We ran rMS-RPBEl on Ga3B2P5 (R3m) and found that its calculated widest band gap in the vicinity of the Fermi level is 0.883 eV and its calculated electronic gap between occupied and empty levels is 0.883 eV.
When the Mn_{Mg} defect in Mg2Pt (I4/mcm) (1 in 16) is calculated with HSE06, the density of states within about 0.4 eV of the Fermi energy is 0.263 states/eV per atom, the spin polarization around the Fermi energy is -3.87 %, the total spin moment per cell is 4.696 μ_B and the largest local spin magnetic moment μ_spin is 4.523 μ_B.
When the BaMgPdAl (11-20) surface (R3m) (4.5 Å film) is calculated with r2SCAN, the density of states within about 0.2 eV of the Fermi energy is 0.985 states/eV per atom.
We ran WC on the Mg8Ag2In (010) surface (Imm2) (7.1 Å film) and found that its calculated VBM–CBM gap is 0.0 eV.
We ran PBEsol on the monoclinic double perovskite Sr2InNbO6 (010) surface (11.5 Å film) and found that its electron affinity (EA) is 3.2 eV.
When the Zr_{Ti} defect in L12 TiCo3 (1 in 8) is calculated with PBEsol+DMFT, the largest long-lived d-shell local moment in the paramagnetic state is 0.407 μ_B and the max. instantaneous d moment is 1.617 μ_B.
We ran HSE06 on CuZn2BSe4 (C2) and found that its calculated VBM–CBM gap is 2.2 eV.
When RbH4VO2F4 (C2/c) is calculated with r2SCAN, the largest local spin magnetic moment μ_spin is 1.627 μ_B.
When the Zr_{Nb} defect in HfNb2C3 (P-3m1) (1 in 8) is calculated with PET-MAD-S 1.6 (machine-learned potential), the substitution energy is -0.6 eV.
We ran PET-OMAD-S (machine-learned potential) on the S_{P} defect (next to 1 Ga and 3 In) in In5Ga2P2As5 (Cm) (1 in 6) and found that its substitution energy is -0.5 eV.
When a (110) film of Mg3Zn2In (about 9 Å thick (on the ordered crystal's own axes), with Ag for the outermost Mg) is calculated with PBEsol (remark: doubtful), the density of states within about 0.2 eV of the Fermi energy is 0.428 states/eV per atom.
We ran rVV10 on the P_{Se} defect (next to 3 Mo) in NbMoS3Se (Cm) (1 in 6) and found that its density of states within about 0.4 eV of the Fermi energy is 0.474 states/eV per atom, its spin polarization around the Fermi energy is 1.19 % and its largest local spin magnetic moment μ_spin is 0.145 μ_B.